DFT results

[transition-state theory on rev-vdW-DF2//r²SCAN+rVV10 (no better than guessing on published processes)] bare cubic TaN(100), distorted versus amorphous SiO2 with 4.1 OH per nm², initial uptake of Mo(C6H6)2 with no inhibitor, precursor at 10 Pa (remark: this method missed its lab check on sticking probabilities; first steps on ideal surfaces, not a film's selectivity; one patch of a glass that a learned potential made; the limits are for a further step that takes 1 s or no time; the slab has a lower form; this approach missed its lab check on selectivity; uptake on SiO2 may be too low; uptake on TaN(100) is rough): lower limit of the base-10 logarithm of the rate of uptake on TaN(100) relative to that on SiO2 at 150 °C = 4.5, lower limit of the base-10 logarithm of the rate of uptake on TaN(100) relative to that on SiO2 at 250 °C = 4.5, lower limit of the base-10 logarithm of the rate of uptake on TaN(100) relative to that on SiO2 at 350 °C = 4.4, upper bound on log10(r_TaN(100)/r_SiO2) at 150 °C = 7.9, upper bound on log10(r_TaN(100)/r_SiO2) at 250 °C = 9.8, upper bound on log10(r_TaN(100)/r_SiO2) at 350 °C = 11.1